First-principles data

ZnGaInO4 in P2/m, point defect Pt_Ga, Ga and Zn ordered in rows, charge 0, spin 1/2, about Cs symmetry, nucleus: Ga with 5 O at 1.88 to 2.14 Å, 5.46 Å from the atom with the most spin | PBEsol on HSE06 geometries | nuclear quadrupole coupling constant (NQCC) of gallium-69: 6.07 MHz | net unpaired spin inside the atomic Voronoi polyhedron: 0.002 electrons
hexagonal GaN, (As_N + V_Ga) complex, charge -2, spin 1/2, about Cs symmetry, nucleus: Ga with 3 N at 1.94 to 1.97 Å and 1 As at 2.37 Å, 2.37 Å from the atom with the most spin | r²SCAN on HSE06 geometries | nuclear quadrupole coupling constant (NQCC) of gallium-69: -8.84 MHz | net unpaired spin inside the atomic Voronoi polyhedron: 0.040 electrons
beta-Ga2O3, point defect Mn_Ga, charge +1, spin 3/2, on the Ga site with 6 O at a mean 2.00 Å, about Cs symmetry, nucleus: Ga with 6 O at 1.92 to 2.13 Å, 3.06 Å from the atom with the most spin, mean of 2 alike | r²SCAN on HSE06 geometries | nuclear quadrupole coupling constant (NQCC) of gallium-69: 15.3 MHz | net unpaired spin inside the atomic Voronoi polyhedron: 0.005 electrons